Computed values

bare ruthenium(0001), reaction [C8H17S]* + Ru(tmm)(CO)3 → [C8H17S]Ru(tmm)(CO)2* + CO (Ru(tmm)(CO)3 = tricarbonyl(trimethylenemethane)ruthenium) at a full inhibitor layer of 1-octanethiol (bound by OctSH → C8H17S* + ½ H2; 5.7 per nm²), 10 Pa gas pressure, 1.57 nm² cell; transition-state theory on r2SCAN+rVV10 (remark: not checked against measurements; from a constrained structure, not a true saddle; with estimated vibrations); kB T² d ln k/dT for the reaction from the adsorbed state at 250 °C 3.25 eV; base-10 logarithm of the Arrhenius A factor for reaction from the adsorbed precursor state in s⁻¹ at 250 °C 12.5; log10 of the forward rate constant from the adsorbed state (s⁻¹) at 250 °C -18.9; log10 of the reaction probability at 250 °C -34.5
amorphous SiO2 with 4.1 OH/nm², reaction Mo(MeCp)(CO)2(NO) → Mo(MeCp)(CO)(NO)* + CO (Mo(MeCp)(CO)2(NO) = dicarbonyl(methylcyclopentadienyl)(nitrosyl)molybdenum) at a full inhibitor layer of (dimethylamino)trimethylsilane (bound by SiMe3(NMe2) + H* → SiC3H9* + C2H7N; 2.8 per nm²), 10 Pa gas pressure, 1.45 nm² cell; transition-state theory on rev-vdW-DF2//r2SCAN+rVV10 (remark: not checked against measurements; one patch of a glass that a learned potential made; the slab has a lower form; with estimated vibrations); kB T² d ln k/dT for the reaction from the adsorbed state at 250 °C 2.62 eV; log10 of the forward rate constant from the adsorbed state (s⁻¹) at 250 °C -13.3; log10 kr (reverse reaction, kr in s⁻¹) at 250 °C 8.7; log10 of the reaction probability at 250 °C -27.4
amorphous HfO2 with 6.7 OH/nm², reaction C2F3O2* + H2O → CF3COOH + OH* at a full inhibitor layer of CF3COOH (bound by CF3COOH + OH* → C2O2F3* + H2O; 4.2 per nm²), 10 Pa gas pressure, 1.19 nm² cell; transition-state theory on HSE06-D3(BJ)//r2SCAN+rVV10 (remark: r2SCAN+rVV10 missed its lab check on layers' densities and losses; a higher saddle may lie on the way; one patch of a glass that a learned potential made); kB T² d ln k/dT for the reaction from the adsorbed state at 250 °C 1.63 eV; log10 of the forward rate constant from the adsorbed state (s⁻¹) at 250 °C -3.1; log10 kr (reverse reaction, kr in s⁻¹) at 250 °C 11.7; log10 of the reaction probability at 250 °C -9.8
amorphous Si3N4 with 4.3 NH2 and 4.3 NH per nm², reaction N-H* + Hf(NMe2)4 → N-Hf(NMe2)3* + HNMe2 (Hf(NMe2)4 = tetrakis(dimethylamido)hafnium) at a full inhibitor layer of benzoic acid (bound by PhCOOH + NH2* → C7H5O2* + NH3; 4.3 per nm²), less one molecule per cell,, 1.16 nm² cell, gas at 10 Pa; transition-state theory on optB88-vdW//r2SCAN+rVV10 (remark: not checked against measurements; a higher saddle may lie on the way; its edge-sharing tetrahedra may be unusually reactive; one patch of a glass that a learned potential made; the slab has a lower form; with estimated vibrations); kB T² d ln k/dT for the reaction from the adsorbed state at 250 °C 3.86 eV; log10 of the forward rate constant from the adsorbed state (s⁻¹) at 250 °C -28.6; log10 kr (reverse reaction, kr in s⁻¹) at 250 °C 8.1; log10 of the reaction probability at 250 °C -39.2
pristine TiN(100), reaction MoCl5 → MoCl4* + Cl* at a full inhibitor layer of p-toluidine (bound by toluidine → C7H8N* + ½ H2; 5.6 per nm²), 10 Pa gas pressure, 1.78 nm² cell; transition-state theory on rev-vdW-DF2//r2SCAN+rVV10 (remark: not checked against measurements; from a constrained structure, not a true saddle; the adsorbed precursor is ionized, so this holds only at about one per cell; the top may be a constrained point on the way into the layer; with estimated vibrations); kB T² d ln k/dT for the reaction from the adsorbed state at 400 °C 7.17 eV; log10 of the forward rate constant from the adsorbed state (s⁻¹) at 400 °C -42.9
amorphous Si2N2O with 1.7 NH2, 3.4 OH and 3.4 NH per nm², reaction O-H* + Mo(PhEt)2 → O-Mo(PhEt)(PhEt·H)* (Mo(PhEt)2 = bis(ethylbenzene)molybdenum), 1.18 nm² cell, gas at 10 Pa; transition-state theory on optB88-vdW//r2SCAN+rVV10 (remark: r2SCAN+rVV10 missed its lab check on sticking probabilities; a higher saddle may lie on the way; a lower path may exist; an unconfirmed saddle; from a constrained structure, not a true saddle; its edge-sharing tetrahedra may be unusually reactive; one patch of a glass that a learned potential made; the slab has a lower form); kB T² d ln k/dT for the reaction from the adsorbed state at 250 °C 1.21 eV; log10 of the forward rate constant from the adsorbed state (s⁻¹) at 250 °C 0.2; log10 kr (reverse reaction, kr in s⁻¹) at 250 °C 7.2; log10 of the gross forward rate per site in s⁻¹ at 250 °C, not corrected for the reverse reaction -4.0
bare copper(111), reaction Ru(chd)(CO)3 → Ru(chd)(CO)2* + CO* (Ru(chd)(CO)3 = tricarbonyl(1,3-cyclohexadiene)ruthenium) at a full inhibitor layer of acetic acid (bound by AcOH → C2H3O2* + ½ H2; 6.7 per nm²), less one molecule per cell,, 10 Pa gas pressure, 1.48 nm² cell; transition-state theory on optB88-vdW//r2SCAN+rVV10 (remark: not checked against measurements; an unconfirmed saddle; with estimated vibrations); kB T² d ln k/dT for the reaction from the adsorbed state at 250 °C 1.62 eV; log10 of the forward rate constant from the adsorbed state (s⁻¹) at 250 °C -3.1; log10 kr (reverse reaction, kr in s⁻¹) at 250 °C 6.1; log10 of the gross forward rate per site in s⁻¹ at 250 °C, not corrected for the reverse reaction -10.4
bare tungsten(110), reaction Ru(tmm)(CO)3 → Ru(tmm)(CO)2* + CO* (Ru(tmm)(CO)3 = tricarbonyl(trimethylenemethane)ruthenium) at a full inhibitor layer of aniline (bound by aniline → C6H6N* + ½ H2; 2.7 per nm²), 10 Pa gas pressure, 1.48 nm² cell; transition-state theory on optB88-vdW//r2SCAN+rVV10 (remark: not checked against measurements; with estimated vibrations); kB T² d ln k/dT for the reaction from the adsorbed state at 250 °C 0.37 eV; log10 of the forward rate constant from the adsorbed state (s⁻¹) at 250 °C 6.8; log10 kr (reverse reaction, kr in s⁻¹) at 250 °C 4.3; log10 of the gross forward rate per site in s⁻¹ at 250 °C, not corrected for the reverse reaction 0.2